Computed values

1. Ir2 Sc1 Si2 [P4/nmm, No. 129]: DFT-r2SCAN volume per atom 15.8 Å³ per atom
2. Cr1 Se3 [P21/m, No. 11]: r²SCAN+rVV10 volume per atom 22.8 Å³ per atom
3. Ta2Cr3Co [R-3m]: DFT-r2SCAN volume per atom 13.5 Å³ per atom
4. Co2 Fe1 Pt8 [C2/m, No. 12]: DFT-r2SCAN volume per atom 14.4 Å³ per atom
5. Al3 Ir1 Pd2 Sc3 [P-62m, No. 189]: DFT-r2SCAN volume per atom 17.6 Å³ per atom
6. Br2 Cl1 Cs1 Mn1 [P4/mmm, No. 123]: r²SCAN+U+rVV10 volume per atom 29.5 Å³ per atom
7. Cs2 Li2 Nb1 Te4 [C222, No. 21]: r²SCAN+rVV10 volume per atom 36.3 Å³ per atom
8. Cr1 Ir2 Ta1 [P4/mmm, No. 123]: DFT-r2SCAN volume per atom 14.8 Å³ per atom